Simulation summary

crystal; space group; functional; result
Gd5 O1 Sn3; I4/mcm, #140; r²SCAN; "electrons per atom (filled shells, Gd 5d) 2.0; band centre from the Fermi level (filled shells, Gd 5d) -2.22 eV; electrons per atom (filled shells, Gd 4f) 7.0; band centre from the Fermi level (filled shells, Gd 4f) -5.65 eV; electrons per atom (filled shells, Sn 5s) 1.3; band centre from the Fermi level (filled shells, Sn 5s) -7.40 eV"
AuPS2; Cm; r2SCAN+rVV10; "electrons per atom (filled shells, Au 5d) 9.4; band centre from the valence band top (filled shells, Au 5d) -4.71 eV; electrons per atom (filled shells, P 3p) 3.2; electrons per atom (filled shells, S 3p) 4.5; band centre from the valence band top (filled shells, S 3p) -2.92 eV"
Cs2 Pd1 Pt2 S4; Fmmm, #69; r2SCAN+rVV10; "electrons per atom (filled shells, Cs 5p) 6.0; band centre from the valence band top (filled shells, Cs 5p) -8.87 eV; electrons per atom (filled shells, Pd 4d) 8.9; band centre from the valence band top (filled shells, Pd 4d) -2.80 eV; electrons per atom (filled shells, Pt 5d) 8.7; band centre from the valence band top (filled shells, Pt 5d) -2.86 eV"
CeNiV2O8; P-3m1; r2SCAN+U; "electrons per atom (filled shells, V 3d) 2.9; band centre from the valence band top (filled shells, V 3d) -3.11 eV; electrons per atom (filled shells, O 2p) 4.7; band centre from the valence band top (filled shells, O 2p) -2.32 eV"
Mn1 Pd3 Si4 Y2; P-4m2, #115; r²SCAN; "electrons per atom (filled shells, Y 4d) 2.1; band centre from the Fermi level (filled shells, Y 4d) -2.70 eV; electrons per atom (filled shells, Mn 3d) 5.6; band centre from the Fermi level (filled shells, Mn 3d) -3.09 eV; electrons per atom (filled shells, Pd 4d) 9.3; band centre from the Fermi level (filled shells, Pd 4d) -4.01 eV"
As1 Bi1 Ga1 Sr2; P21/m, #11; r2SCAN+rVV10; "electrons per atom (filled shells, Ga 4s) 1.3; band centre from the Fermi level (filled shells, Ga 4s) -6.85 eV; electrons per atom (filled shells, Ga 4p) 2.4; electrons per atom (filled shells, Bi 6s) 1.7; band centre from the Fermi level (filled shells, Bi 6s) -11.20 eV; electrons per atom (filled shells, Bi 6p) 3.9"
WFe2Ni6; C2/m; r²SCAN; "electrons per atom (filled shells, W 5d) 5.1; band centre from the Fermi level (filled shells, W 5d) -3.58 eV; electrons per atom (filled shells, Fe 3d) 6.7; band centre from the Fermi level (filled shells, Fe 3d) -3.16 eV; electrons per atom (filled shells, Ni 3d) 8.8; band centre from the Fermi level (filled shells, Ni 3d) -2.24 eV"
Cu4 Rb1 S3; P4/mmm, #123; r²SCAN; "electrons per atom (filled shells, Rb 4p) 6.0; band centre from the Fermi level (filled shells, Rb 4p) -11.51 eV; electrons per atom (filled shells, Cu 3d) 9.7; band centre from the Fermi level (filled shells, Cu 3d) -2.33 eV; electrons per atom (filled shells, S 3p) 5.0; band centre from the Fermi level (filled shells, S 3p) -4.06 eV"
Mo3 Ti1 V1 W1; P21/m, #11; r²SCAN; "electrons per atom (filled shells, Ti 3d) 2.8; band centre from the Fermi level (filled shells, Ti 3d) -1.65 eV; electrons per atom (filled shells, V 3d) 3.9; band centre from the Fermi level (filled shells, V 3d) -1.54 eV; electrons per atom (filled shells, W 5d) 5.0; band centre from the Fermi level (filled shells, W 5d) -2.35 eV"
Cr2 Mn1 S2 Se2; F-43m, #216; r²SCAN; "electrons per atom (filled shells, Mn 3d) 5.3; band centre from the valence band top (filled shells, Mn 3d) -2.87 eV; electrons per atom (filled shells, Cr 3d) 4.7; band centre from the valence band top (filled shells, Cr 3d) -2.14 eV; electrons per atom (filled shells, Se 4p) 4.7; band centre from the valence band top (filled shells, Se 4p) -2.89 eV"
Ca1 Cu3 O6 Sr2; P4/mmm, #123; r2SCAN+U; "electrons per atom (filled shells, Cu 3d) 9.3; band centre from the Fermi level (filled shells, Cu 3d) -3.50 eV; electrons per atom (filled shells, O 2p) 5.2; band centre from the Fermi level (filled shells, O 2p) -2.50 eV"
Ge4 Mg1 Pt3 Sr2; P-4m2, #115; r²SCAN; "electrons per atom (filled shells, Pt 5d) 9.1; band centre from the Fermi level (filled shells, Pt 5d) -3.64 eV; electrons per atom (filled shells, Ge 4s) 1.6; band centre from the Fermi level (filled shells, Ge 4s) -8.76 eV; electrons per atom (filled shells, Ge 4p) 3.2; band centre from the Fermi level (filled shells, Ge 4p) -3.08 eV"
Br6 Ge1 In1 Sc1; P312, #149; r2SCAN+rVV10; "electrons per atom (filled shells, Sc 3d) 1.6; electrons per atom (filled shells, In 5s) 1.9; band centre from the valence band top (filled shells, In 5s) -2.40 eV; electrons per atom (filled shells, In 5p) 0.8; electrons per atom (filled shells, Ge 4s) 2.0; band centre from the valence band top (filled shells, Ge 4s) -6.48 eV"
C11H8O3; P-1, #2; r2SCAN+rVV10; "electrons per atom (filled shells, C 2p) 2.7; band centre from the valence band top (filled shells, C 2p) -4.95 eV; electrons per atom (filled shells, H 1s) 0.7; band centre from the valence band top (filled shells, H 1s) -5.44 eV; electrons per atom (filled shells, O 2p) 4.4; band centre from the valence band top (filled shells, O 2p) -3.79 eV"
In6 Sr1 Y1; P4/mmm, #123; r²SCAN; "electrons per atom (filled shells, Y 4d) 2.3; band centre from the Fermi level (filled shells, Y 4d) -2.14 eV; electrons per atom (filled shells, In 5s) 1.2; band centre from the Fermi level (filled shells, In 5s) -5.20 eV; electrons per atom (filled shells, In 5p) 2.0; band centre from the Fermi level (filled shells, In 5p) -2.71 eV"
Cl4 Cs2 F2 Hf1; C2/m, #12; r2SCAN+rVV10; "electrons per atom (filled shells, F 2p) 5.6; band centre from the valence band top (filled shells, F 2p) -2.91 eV"